[r2SCAN+rVV10] rhombohedral KYNb₆Br₁₈ (No. 146): minimum niobium–bromine bond distance d_min = 2.59 Å, minimum yttrium–bromine bond distance d_min = 2.78 Å, minimum potassium–bromine bond distance d_min = 3.59 Å
[r²SCAN] orthorhombic LaHfNi₂Al₄ (No. 38): minimum nickel–aluminum bond distance d_min = 2.41 Å, minimum hafnium–nickel bond distance d_min = 2.66 Å, minimum lanthanum–nickel bond distance d_min = 2.77 Å
[r2SCAN+rVV10] monoclinic C₉H₄Br₃N (No. 14): minimum carbon–hydrogen bond distance d_min = 1.08 Å, minimum carbon–nitrogen bond distance d_min = 1.31 Å, nearest-neighbour C–C distance = 1.37 Å, minimum carbon–bromine bond distance d_min = 1.89 Å
[r2SCAN+rVV10] Ti(HAsO4)2·H2O (P21/c): minimum hydrogen–oxygen bond distance d_min = 0.97 Å, minimum arsenic–oxygen bond distance d_min = 1.67 Å, minimum titanium–oxygen bond distance d_min = 1.93 Å
[r2SCAN+U] trigonal NaCuNiF₆ (No. 163): minimum copper–fluorine bond distance d_min = 1.90 Å, minimum nickel–fluorine bond distance d_min = 2.00 Å, minimum sodium–fluorine bond distance d_min = 2.30 Å
[r²SCAN] trigonal Sr₂ZnH₆ (No. 164): minimum zinc–hydrogen bond distance d_min = 1.83 Å, minimum strontium–hydrogen bond distance d_min = 2.56 Å
[r²SCAN] triclinic Fr₆Be₈O₁₁ (No. 2): minimum beryllium–oxygen bond distance d_min = 1.50 Å, minimum francium–oxygen bond distance d_min = 2.88 Å
[r²SCAN] monoclinic LaAu(CO₃)₂ (No. 15): minimum carbon–oxygen bond distance d_min = 1.25 Å, minimum gold–oxygen bond distance d_min = 2.02 Å, minimum lanthanum–oxygen bond distance d_min = 2.40 Å